Computed values

## RbBS2 (R-3c)
r2SCAN results
calculated energy band gap: 3.15 eV

## Ni₃CdGe₂ (P6/mmm)
r2SCAN results
ρ: 8.20 g/cm³
decomposition energy ΔEd (compound minus competing phases): 11 meV/atom
E_coh: 4.01 eV/atom
electronic density of states at the Fermi level N(EF): 0.59 per eV per atom

## wurtzite CuI (P63mc)
r2SCAN results
ρ: 5.79 g/cm³
decomposition energy ΔEd (compound minus competing phases): 24 meV/atom
E_coh: 2.77 eV/atom
measured: CuI (F-43m): density 5.63 g/cm³ (298 K), cohesive energy 2.65 eV per atom

## Rb2Mg3H8 (R-3m), (0001) surface
r2SCAN results
surface energy: 0.23 J/m2